Simulation summary

According to r2SCAN+rVV10, a free-standing (001) film of 6 cation layers cut from polar orthorhombic (Pca21) ZrO2 (polar axis c, at -1.5% biaxial strain, bare, faces named by its polarization as cut) (remark: not checked against measurements; the film left that phase as it relaxed, and what it became depends on the search) has a mean bond length of O bound to 2 cations (at the polarization's negative face) of 2.03 Å, a mean Bader charge of O bound to 2 cations (at the polarization's negative face) of -1.27 e, a mean bond length of O bound to 4 cations (at the polarization's negative face) of 2.26 Å and a mean Bader charge of O bound to 4 cations (at the polarization's negative face) of -1.34 e.

According to r2SCAN+rVV10, a free-standing (001) film of 6 cation layers cut from polar orthorhombic (Pca21) HfO2 (polar axis c, with 2 × (OH⁻ added on the positive face and H⁺ added on the negative face) per 26 Å² cell, faces named by its polarization as cut) (remark: not checked against measurements; the film left that phase as it relaxed, and what it became depends on the search) has a mean bond length of O bound to 2 cations (at the polarization's positive face) of 1.99 Å, a mean Bader charge of O bound to 2 cations (at the polarization's positive face) of -1.27 e, a mean bond length of O bound to 3 cations (at the polarization's positive face) of 2.10 Å, a mean Bader charge of O bound to 3 cations (at the polarization's positive face) of -1.32 e, a mean bond length of OH bound to 2 cations (at the polarization's positive face) of 2.17 Å and a mean Bader charge of OH bound to 2 cations (at the polarization's positive face) of -0.67 e.

At the r2SCAN+rVV10 level, a substrate-free Hf0.5Zr0.5O2 film 5 cation layers thick, cut parallel to the (111) plane of the non-polar Pbcn crystal (indexed on a 4.9 × 5.7 × 5.2 Å cell, Hf and Zr in alternate planes, at +3% biaxial strain, bare) (remark: not checked against measurements; it may have no barrier to the lower form; only metastable) shows a mean bond length of O bound to 2 cations (at the polarization's positive face) of 1.98 Å, a mean Bader charge of O bound to 2 cations (at the polarization's positive face) of -1.26 e, a mean bond length of O bound to 3 cations (at the polarization's positive face) of 2.16 Å and a mean Bader charge of O bound to 3 cations (at the polarization's positive face) of -1.36 e.